First-principles data

According to DFT-r2SCAN, the tetragonal GeSi3C4 (001) surface (space group P-4m2) has a surface energy per unit area of 3.2 J/m^2.